* CrOBr, sheet: revPBE ionization energy 5.10 eV
* PbZnO₂ (P4mm, No. 99), sheet, 3 ML: rVV10 (remark: doubtful) ionization energy 4.57 eV
* hexagonal GeO₂, (0001) slab, 5.8 Å thick film: rev-vdW-DF2 ionization energy 8.33 eV
* akimotoite (MgSiO₃) (R-3, No. 148), (11-20) slab, 7.1 Å thick film: GGA-PBEsol ionization energy 6.65 eV